compound & symmetry & functional & m$_{h}$* at 11° from [10$\bar{1}$] [mₑ] & effective mass of holes in the b direction [mₑ] & m$_{h}$* at 2° from [101] [mₑ] \\
\hline
LiSrNpO$_{5}$ & C2/c, No. 15 & DFT (r2SCAN) & 1.5 & 2.4 & 5.6 \\